Computed values

gaseous SiMe3(hfac), name: (hexafluoroacetylacetonato)trimethylsilane / ωB97X-D3(BJ) / ∠(C–Si–O)_max 167 deg / angle subtended at Si by two O atoms 62 deg